## RbAuO₂ (Cmcm), (100) surface plane, d_slab = 9.4 Å
PBEsol results
surface energy σ: 0.19 J/m^2